DFT results

Within r²SCAN, V4CrIr intermetallic [Cmmm] is found to have a bulk modulus B of 187 GPa.

Within r²SCAN, Ba2F6O2 [P-1] is found to have a bulk modulus B of 39 GPa.

copper vanadium tungsten selenide (Cu6VWSe8) [F-43m] was studied in r²SCAN, where its bulk modulus B equals 37 GPa.

cobalt gold fluoride (CoAuF6) [P-1] was studied in r2SCAN+U+rVV10, where its bulk modulus B equals 34 GPa.

Within r²SCAN, CoIr2Al4 intermetallic [R-3m] is found to have a bulk modulus B of 171 GPa.

La3NiSn7 intermetallic [Amm2] was studied in r²SCAN, where its bulk modulus B equals 63 GPa.

Within r²SCAN, YNiGa5 intermetallic [P4/mmm] is found to have a bulk modulus B of 89 GPa.

Within r²SCAN, bismuth iridium oxide (BiIrO4) [C2/c] is found to have a bulk modulus B of 109 GPa.

SrZn2GaAl intermetallic [I4mm] was studied in r²SCAN, where its bulk modulus B equals 59 GPa.

BaAu3Al4 [P4/mmm] was studied in r²SCAN, where its bulk modulus B equals 75 GPa.

Within r²SCAN, Y2Pt9Al [Cmmm] is found to have a bulk modulus B of 195 GPa.

calcium palladium antimonide (Ca2Pd2Sb) [C2/c] was studied in r²SCAN, where its bulk modulus B equals 70 GPa.

Within r²SCAN, Ag3F7Si [Cm] is found to have a bulk modulus B of 42 GPa.

Within r²SCAN, SrCu2GaAl2 intermetallic [Cmcm] is found to have a bulk modulus B of 78 GPa.

barium nickel copper silicide (Ba2Ni4CuSi4) [C2/m] was studied in r²SCAN, where its bulk modulus B equals 74 GPa.

Within r2SCAN+rVV10, barium gold tin selenide (BaAu2SnSe4) [C2221] is found to have a bulk modulus B of 34 GPa.

Within r2SCAN+rVV10, ordered MgTe0.5Se0.5 [Cm] is found to have a bulk modulus B of 44 GPa.

strontium titanium fluoride (SrTiF6) [Fm-3m] was studied in r²SCAN, where its bulk modulus B equals 54 GPa.

Hf2W2C3 [C2/m] was studied in r²SCAN, where its bulk modulus B equals 225 GPa.

tungsten palladium boride (W3PdB3) [Cmcm] was studied in r²SCAN, where its bulk modulus B equals 323 GPa.

Sr3CaMg intermetallic [C2/m] was studied in r²SCAN, where its bulk modulus B equals 15 GPa.

Within r²SCAN, Sc2RhAg [P4/mmm] is found to have a bulk modulus B of 110 GPa.

SrCaAu4 [P6/mmm] was studied in r²SCAN, where its bulk modulus B equals 64 GPa.

Within r²SCAN, K2PdS8O26 [P-1] is found to have a bulk modulus B of 15 GPa.

DyHg2 intermetallic [P6/mmm] was studied in r²SCAN, where its bulk modulus B equals 75 GPa.

ScAgGaSn [Pmmm] was studied in r²SCAN, where its bulk modulus B equals 84 GPa.

PrPt intermetallic [Cmcm] was studied in r²SCAN, where its bulk modulus B equals 97 GPa.

uranium molybdenum oxide (UMoO5) [Pcca] was studied in r2SCAN+U, where its bulk modulus B equals 164 GPa.

nickel scandium fluoride (NiScF6) [R-3] was studied in r2SCAN+U, where its bulk modulus B equals 24 GPa.

Within r²SCAN, MgZrCu4 [F-43m] is found to have a bulk modulus B of 128 GPa.

Within r2SCAN+rVV10, BaSrPdZn intermetallic [R3m] is found to have a bulk modulus B of 24 GPa.

Within r²SCAN, erbium nickel germanide (ErNiGe) [Pnma] is found to have a bulk modulus B of 120 GPa.